First-principles data

LDA gives Sc3AlN4 [C2/m] (remark: doubtful: it includes the strain energy of another functional's geometry) a total-energy difference E − E(ordered P2/m) of -8.400 meV atom⁻¹.

PBEsol predicts that orthorhombic SrCaPb2Te4 [#74] (Imma chemical order, 46% hetero-pairs) has a total-energy difference E − E(ordered P2/m) of 0.111 meV atom⁻¹.

SG4 predicts that triclinic Sr4PSbICl [#1] (remark: doubtful: it includes the strain energy of another functional's geometry) has a total-energy difference E − E(ordered P2/m) of 3.854 meV atom⁻¹.

HSE06 gives orthorhombic Pb4SSe2Te [#74] (Imma chemical order, 62% hetero-pairs) a total-energy difference E − E(ordered P2/m) of 15.61 meV atom⁻¹.

RPA@r2SCAN predicts that orthorhombic Ni2Co3RuSi4 [#25] has a total-energy difference E − E(ordered P2/m) of -13.09 meV atom⁻¹.

SOGGA11 predicts that YScTl2Se4 [P1] (remark: doubtful: it includes the strain energy of another functional's geometry) has a total-energy difference E − E(ordered P2/m) of -1.782 meV atom⁻¹.

PBEsol gives triclinic Ba2SrCaS4 [#2] a total-energy difference E − E(ordered P2/m) of 19.48 meV atom⁻¹.

LDA predicts that orthorhombic Y4SiPTeSe [#74] (C2/m chemical order, 100% hetero-pairs) (remark: doubtful: it includes the strain energy of another functional's geometry) has a total-energy difference E − E(ordered P2/m) of 71.58 meV atom⁻¹.